DFT results

Compound	System	Functional	Remark	Result
gas-phase reaction TiI(OMe)3 → Ti(OMe)3 + I	-	r²SCAN-D4//PBE0-D3(BJ)	-	bond dissociation enthalpy (BDE) at 298 K 298.9 kJ/mol
gas-phase reaction GeMe3(CF3) → GeMe2(CF3) + Me	-	PBE0-D3(BJ)	-	bond dissociation enthalpy (BDE) at 298 K 333.1 kJ/mol; reaction entropy change at 298 K, 1 bar 172 J/(mol K)
the gas-phase reaction Cu(EtCp) → Cu + EtCp	-	ωB97M-V//PBE0-D3(BJ)	not checked against measurements	bond dissociation enthalpy (BDE) at 298 K 221.4 kJ/mol; Gibbs free energy change of the reaction at 298 K and 1 bar 183 kJ/mol; Gibbs free energy change of the reaction at 500 K and 1 bar 156 kJ/mol; Gibbs free energy change of the reaction at 700 K and 1 bar 129 kJ/mol
gas-phase reaction BeEt2 → BeEt + Et	-	PBE0-D3(BJ)	not checked against measurements	bond dissociation enthalpy (BDE) at 298 K 343.6 kJ/mol; reaction entropy change at 298 K, 1 bar 174 J/(mol K)
gas-phase reaction NbCl4(NiPr2) → NbCl4 + NiPr2	-	r²SCAN-D4//PBE0-D3(BJ)	not checked against measurements	bond dissociation enthalpy (BDE) at 298 K 239.8 kJ/mol
the gas-phase reaction InCl(OH)2 → InCl(OH) + OH	-	PBE0-D3(BJ)	not checked against measurements	bond dissociation enthalpy (BDE) at 298 K 328.8 kJ/mol; reaction entropy change at 298 K, 1 bar 158 J/(mol K)
the gas-phase reaction Hf(tBu)(OMe)3 → Hf(OMe)3 + tBu	-	CCSD(T)//PBE0-D3(BJ)	not checked against measurements	bond dissociation enthalpy (BDE) at 298 K 276.3 kJ/mol
gas-phase reaction Hf(CF3)Cl3 → HfCl3 + CF3	-	r²SCAN-D4//PBE0-D3(BJ)	not checked against measurements	bond dissociation enthalpy (BDE) at 298 K 279.9 kJ/mol
the gas-phase reaction VF3 → VF2 + F	-	r²SCAN-D4//PBE0-D3(BJ)	-	bond dissociation enthalpy (BDE) at 298 K 521.7 kJ/mol
the gas-phase reaction Sc(OiPr)3 → Sc(OiPr)2 + OiPr	-	ωB97M(2)//PBE0-D3(BJ)	not checked against measurements	bond dissociation enthalpy (BDE) at 298 K 475.7 kJ/mol
gas-phase reaction As(NMe2) → As + NMe2	-	CCSD(T)//PBE0-D3(BJ)	not checked against measurements; a ground state's spin is unsure	bond dissociation enthalpy (BDE) at 298 K 205.6 kJ/mol
the gas-phase reaction AlCl2(dmp) → AlCl2 + dmp	dmp: 3-dimethylaminopropyl	ωB97M(2)//PBE0-D3(BJ)	not checked against measurements	bond dissociation enthalpy (BDE) at 298 K 474.3 kJ/mol